PET-OMat-S (machine-learned potential) run on Br6Cs2IrLi (space group P-3m1) finished: E_f = -1.32 eV/atom
DFT (r2SCAN) run on NaCl-type AsSn finished: mean density of states in a window of roughly ±0.4 eV centred on E_F = 0.337 states/eV per atom
vdW-DF-cx run on CoNiAgIr (space group Pmm2), +1% uniaxial strain along [010] finished: mean density of states in a window of roughly ±0.2 eV centred on E_F = 1.420 states/eV per atom, avg. Fermi velocity v_F = 2.005 10⁵ m/s, spin polarization near E_F = -44.91 %, highest spin moment of any atom = 1.637 μ_B
hybrid DFT (HSE06) run on CoO2Sr (space group P3121) finished: volume per atom = 15.3 A^3/atom
DFT (r2SCAN) run on AlAsGaSb (space group Pmm2), (001) biaxial strain, ε = -1.5% (remark: without LO-TO splitting) finished: highest optical phonon frequency at Γ = 358 1/cm
DFT (r2SCAN) run on ClGeN3 (space group P21/m) (remark: doubtful: it relaxed to a cell whose proportions differ from the given one's by over 8%) finished: electron effective mass = 1.69 m_e
DFT-PBEsol run on ordered CdS0.8Se0.2 (space group R3m), pressure: 4 GPa (remark: without LO-TO splitting) finished: highest optical phonon frequency at Γ = 317 1/cm
DFT (r2SCAN) run on LaMgNi2 (space group R-3m), keeping the LaNi2In lattice finished: mean nearest-neighbour (NN) spacing = 2.624 Å, average Mg-site bond length (6 nearest neighbors) = 2.595 Å